Simulation summary

HSE06 on r²SCAN geometries run on amorphous In-Ga-Zn oxide (In:Ga:Zn = 1:1:2), Zn atom (bonded to 4 O; 3.63 Å from the defect) at interstitial H (charge -1; as a hydroxyl; nearest metals Zn at 2.3 Å, Zn at 2.4 Å, In at 2.5 Å, Ga at 2.6 Å and Ga at 2.8 Å) (remark: such values missed their lab check; a learned potential made the glass; it may ionize in a larger cell; metals trap two of the electrons, and in HSE06 such forms are almost never as stable as charge +1; the sign means little, as η is near 1) finished: ⁶⁷Zn quadrupole coupling constant (C_Q) = -36.7 MHz
HSE run on wurtzite GaN (P63mc), Si on N's site, net spin 0 μB at charge +3 and 1 μB at charge +2 (remark: it has rearranged away from the named sites; one charge is never the lowest (negative U); the same atoms are lower as another defect; such energies were too low in their lab check) finished: vertical PL energy, conduction band electron captured by the defect at q = +3 = 1.09 eV, vertical optical transition energy for electron ionization at q = +2 = 2.36 eV, vertical emission energy for radiative hole capture at charge state +2 = 0.85 eV, vertical photoionization energy for hole emission from charge state +3 = 2.12 eV
rev-vdW-DF2 run on decomposition of adsorbed cyclo[C(CH3)(SiCl2)CHCHCHCH] into the adsorbates cyclo[C(CH3)(SiCl)CHCHCHCH] and Cl on ScSi(010) terminated by Sc and Si (unit cell with c < a < b) (remark: not checked against measurements; the program warned about an electronic state) finished: Δ_rE for separately adsorbed species = 0.18 eV
r²SCAN on r²SCAN+rVV10 geometries run on organosilicate glass (SiCOH) with 25% of the bridging O atoms replaced by CH2 (Si32C16O48H32 supercell), reaction Si-C + H2O → Si-OH + H-C of one molecule with one Si-C bond, one representative site, d(Si–C) = 1.86 Å, attacked Si bound to 3 O + 1 C, leaving C to 2 H + 2 Si, ∠Si–C–X = 106°, 109°, 117° (remark: barely checked against measurements; the glass is a bond-switching model; probably about 0.2 eV too low, to judge by coupled cluster on molecules) finished: E(TS) − E(free molecule) − E(empty glass) = 2.03 eV, activation energy relative to the molecule's lowest-energy state next to the bond = 2.31 eV
transition-state theory on optB88-vdW//r²SCAN+rVV10 run on clean Ru(0001) surface, RuO4 adsorbed on a full inhibitor layer of benzotriazole (bound by benzotriazole → C6H5N3*; 1.9 per nm²), 1.57 nm² supercell, gas pressure 10 Pa (remark: not checked against measurements; with estimated vibrations) finished: log10 of the equilibrium fractional coverage of the molecular (non-dissociated) precursor state at 250 °C, ignoring its reactions = 0.0
PBEsol on HSE06 geometries run on 4H-carborundum (P63mc), magnesium-on-silicon substitution (Mg_Si), 4H polytype, charge +1, spin 3/2, on the quasi-cubic site of Si, about C3v symmetry, nucleus: Si with 4 C at 1.86 to 1.90 Å, 1.86 Å from the atom with the most spin, mean of 6 alike (remark: the isotropic part lacks core polarization) finished: ²⁹Si isotropic hf coupling (A_xx + A_yy + A_zz)/3 = 4.93 MHz, ²⁹Si anisotropic hyperfine parameter b (with A∥ = a + 2b) = -0.29 MHz
HSE06 on r²SCAN geometries run on amorphous InGaZnO4, O atom (bonded to 2 In and 1 Zn; to 2 In and 2 Zn without the defect; 3.07 Å from the defect) at an O vacancy (charge 0; the missing O was bonded to 1 In, 1 Ga and 2 Zn; nearest metals Ga at 1.7 Å, Zn at 1.8 Å, Zn at 2.3 Å, In at 2.4 Å and Zn at 3.2 Å) (remark: such values missed their lab check; a learned potential made the glass) finished: nuclear quadrupole coupling constant C_Q of ¹⁷O = 4.99 MHz
GGA-PBEsol run on cluster of 5 Ir atoms on the bare monoclinic HfO2(-111) surface, most favorable adsorption geometry found, cluster unreacted with the surface (remark: the same calculation in r2SCAN+rVV10 missed its lab check) finished: excess energy per atom relative to the bulk metal = 2.57 eV, per-atom atomisation energy of the adsorbed cluster into gas-phase atoms, leaving the clean slab = 5.80 eV
PBEsol + Boltzmann transport run on MgNiGe (Pnma) (remark: the same calculation in r2SCAN missed its lab check) finished: phonon-limited electrical resistivity along a at 295 K = 28.6 μΩ·cm, electron-phonon resistivity at 295 K along [010] = 12.4 μΩ·cm, c-axis phonon-limited resistivity at 295 K = 16.5 μΩ·cm, directionally averaged electron-phonon resistivity at 295 K = 17.0 μΩ·cm
r²SCAN on HSE06 geometries run on θ-aluminum(III) oxide (C2/m), fluorine-on-oxygen substitution (F_O), charge 0, spin 1/2, on the O site with 3 Al at a mean 1.79 Å, about Cs symmetry, nucleus: O with 4 Al at 1.80 to 1.99 Å, 1.8 Å from the atom with the most spin, mean of 2 alike (remark: this charge is never the stable one; in a test radical the isotropic part was over 25% off the all-electron value) finished: ¹⁷O Fermi contact term = -66.4 MHz, anisotropic ¹⁷O hyperfine coupling constant b (A∥ = a + 2b) = -6.30 MHz
ωB97M-V//ωB97X-D3(BJ) run on the gas-phase dissociation Ru(C6H6)(chd)⁻ → Ru(C6H6)⁻ + chd, chd: 1,3-cyclohexadiene (remark: not checked against measurements; more diffuse functions might bind the anion more; the ion is at best metastable) finished: energy of dissociation at 0 K = 2.47 eV
B2GP-PLYP-D3(BJ)//ωB97X-D3(BJ) run on gas-phase reaction e + B2(OH)4 → HOB(OH)B(O)OH + H⁺ + 2e, parent molecule: tetrahydroxydiboron (remark: not checked against measurements) finished: thermodynamic threshold (T = 0 K) = 18.15 eV
rev-vdW-DF2 run on substitutional As on the Si site 2.3 Å below the Mo/Si-terminated (110) surface of tetragonal MoSi2 finished: z(As) − z(top atoms of clean surface) = -2.24 Å, Δr(As) relative to the lattice site = 0.02 Å, shortest As–Mo distance = 2.51 Å, shortest As–Si distance = 2.65 Å, partial charge on As from Bader analysis = -0.44 e, largest shift in a host atom's position = 0.14 Å
transition-state theory with Eckart tunneling on ωB97M-V//ωB97X-D3(BJ) (ωB97X-V for some structures) run on gas-phase reaction MoOCl4 + B(OH)(OSiH3)2 → Mo(OB(OSiH3)2)(OH)Cl4, second reactant: a molecular model of boron's hydroxyl; surface modeled: silica (remark: not checked against measurements) finished: log₁₀[k_∞(100 °C)/(cm³ molec⁻¹ s⁻¹)] = -33.0, log₁₀[k_∞(200 °C)/(cm³ molec⁻¹ s⁻¹)] = -29.5, log₁₀[k_∞(300 °C)/(cm³ molec⁻¹ s⁻¹)] = -27.1, log₁₀[k_∞(400 °C)/(cm³ molec⁻¹ s⁻¹)] = -25.4
PBE0-D3(BJ) on r²SCAN+rVV10 geometries run on phosphosilicate glass (PSG) with P:Si = 1:8 (Si32P4O74 model), reaction P-O + H2 → P-H + H-O of one molecule with one P-O bond, at a representative 1.57 Å P–O bond, attacked P coordinated by 4 O, leaving O by 1 P and 1 Si, P–O–Si angle 153° (remark: the same calculation in r2SCAN+rVV10 missed its lab check on reaction energies; the glass is a bond-switching model) finished: reaction energy relative to the gas-phase molecule and the pristine glass (negative = exothermic) = 0.32 eV
PBEsol on HSE06 geometries run on beta-trisilicon tetranitride (P63/m), pair made of antisite silicon on the nitrogen sublattice and a nitrogen vacancy (Si_N–V_N), charge +1, spin 1/2, on the N site with 3 Si at a mean 1.73 Å and the N site with 3 Si at a mean 1.74 Å, about C1 symmetry, nucleus: Si with 4 N at 1.72 to 1.74 Å, 5.93 Å from the atom with the most spin finished: ∫(ρ↑ − ρ↓) dV over the atom's Voronoi cell = 0.010 electrons